Simulation summary

- reaction Me-amd* → CH3NC(CH3)NCH2* + H* on Ru(10-11), Me-amd: N,N'-dimethylacetamidinate: harmonic transition-state theory on RPBE//rev-vdW-DF2 log10 of the forward rate constant in s⁻¹ (200 °C) 5.7, log10 of the forward rate constant in s⁻¹ (300 °C) 6.9, log10 of the forward rate constant in s⁻¹ (400 °C) 7.8, log10 of the backward rate constant in s⁻¹ (300 °C, per site at unit coverages) 1.3
- decomposition of SiCl2I* into SiCl2* and I* over the Mo/Si-terminated (110) facet of MoSi2 in its tetragonal phase: harmonic transition-state theory on rev-vdW-DF2 (remark: this method missed its lab check on barriers) log10 of the forward rate constant in s⁻¹ (200 °C) 11.8, log10 of the forward rate constant in s⁻¹ (300 °C) 11.9, log10 of the forward rate constant in s⁻¹ (400 °C) 12.1, log10 of the backward rate constant in s⁻¹ (300 °C, per site at unit coverages) 12.7
- elementary step CCCC* + * → CCC* + C* on Ir(211): harmonic transition-state theory on rev-vdW-DF2 (remark: this method missed its lab check on barriers) log10 of the forward rate constant in s⁻¹ (200 °C) 0.4, log10 of the forward rate constant in s⁻¹ (300 °C) 2.6, log10 of the forward rate constant in s⁻¹ (400 °C) 4.1, log10 of the backward rate constant in s⁻¹ (300 °C, per site at unit coverages) 1.3
- the reaction Rh(acac)(cod)* → Rh(cyclo[CH2CH2CHCHCH2CHCHCH])(acac)* + H* on Rh(111) precovered with 10.2 Si per nm², 1.57 nm² cell, acac: acetylacetonate, cod: 1,5-cyclooctadiene: harmonic transition-state theory on optB88-vdW//rev-vdW-DF2 (remark: the same calculation in rev-vdW-DF2 missed its lab check on clean surfaces' barriers; a bond is so stretched that an adsorbate may be little more than its pieces; an adsorbed state may be short-lived; the barrier may be far too high, as the path may not begin at the reactant's lowest pose; the surface itself rearranges; only an estimate, as no saddle converged; may be too fast, as any rise to the separated fragments isn't counted) log10 of the forward rate constant in s⁻¹ (200 °C) 0.4, log10 of the forward rate constant in s⁻¹ (300 °C) 2.6, log10 of the forward rate constant in s⁻¹ (400 °C) 4.1
- reaction Mo(CH2CHCH2)Cp(CO)2* → Mo(CH2CCH2)Cp(CO)2* + H* on Mo(321): harmonic transition-state theory on r2SCAN+rVV10//rev-vdW-DF2 (remark: the same calculation in rev-vdW-DF2 missed its lab check on barriers; the barrier may be too low, as DFT didn't follow the whole path; the barrier may be far too high, as the path may not begin at the reactant's lowest pose) log10 of the forward rate constant in s⁻¹ (200 °C) 4.3, log10 of the forward rate constant in s⁻¹ (300 °C) 5.9, log10 of the forward rate constant in s⁻¹ (400 °C) 7.0, log10 of the backward rate constant in s⁻¹ (300 °C, per site at unit coverages) -0.1, log10 of the reaction probability per collision from the gas (300 °C) 0.0
- the reaction Ti(N(CH3)2)2(C2H5)Cl* → Ti(N(CH3)2)2(C2H4)Cl* + H* on Al-terminated γ-TiAl(110): harmonic transition-state theory on r2SCAN+rVV10//rev-vdW-DF2 (remark: the same calculation in rev-vdW-DF2 missed its lab check on barriers; the slab's lower magnetic state isn't used; further bonds break past the saddle) log10 of the forward rate constant in s⁻¹ (200 °C) 7.0, log10 of the forward rate constant in s⁻¹ (300 °C) 7.9, log10 of the forward rate constant in s⁻¹ (400 °C) 8.6, log10 of the backward rate constant in s⁻¹ (300 °C, per site at unit coverages) 8.1
- the reaction CH3OH* → CH3O* + H* on Mo/N-terminated β-Mo2N(001): harmonic transition-state theory on rev-vdW-DF2 (remark: this method missed its lab check on barriers) log10 of the forward rate constant in s⁻¹ (200 °C) 9.1, log10 of the forward rate constant in s⁻¹ (300 °C) 9.7, log10 of the forward rate constant in s⁻¹ (400 °C) 10.2, log10 of the backward rate constant in s⁻¹ (300 °C, per site at unit coverages) 2.1, log10 of the reaction probability per collision from the gas (300 °C) 0.0
- HCN_ad → CH_ad + N_ad on TiSi2(021) (C49 phase, Si termination, axes b > c > a): harmonic transition-state theory on RPBE//rev-vdW-DF2 log10 of the forward rate constant in s⁻¹ (200 °C) 5.8, log10 of the forward rate constant in s⁻¹ (300 °C) 7.1, log10 of the forward rate constant in s⁻¹ (400 °C) 8.0, log10 of the backward rate constant in s⁻¹ (300 °C, per site at unit coverages) -3.1, log10 of the reaction probability per collision from the gas (300 °C) -0.8